rMS-RPBEl run on tetragonal lead aluminum tantalum oxide (Pb2AlTaO6) (P4/mmm) finished: onset of strong absorption (10 per μm) = 3.444 eV, reflectance at 589 nm = 21.57 %, refractive index at 589 nm = 2.735, extinction coefficient at 589 nm = 0.003, refractive index at 193 nm = 2.005, extinction coefficient at 193 nm = 2.080
DFT-HSE06 run on orthorhombic ditantalum pentoxide (Ta2O5) (Pnma), lattice parameters set to V2O5 values finished: onset of strong absorption (10 per μm) = 5.433 eV, reflectance at 589 nm = 12.40 %, refractive index at 589 nm = 2.087, extinction coefficient at 589 nm = 0.000, refractive index at 193 nm = 2.737, extinction coefficient at 193 nm = 0.980; vs experiment: unstrained Ta2O5 (phase not stated): refractive index 2.28 (at 400 nm)